First-principles data

[GGA-PBEsol] cubic copper (Fm-3m, No. 225), Ru impurity on the (111) surface, surface: unreconstructed (557), step type: A, terrace width: 12.4 Å, step length per Ru: 7.6 Å, substitution site: mid-terrace Cu (top layer) (remark: converged only to about 0.04 eV): work-function shift Δφ with respect to the clean surface = 0.08 eV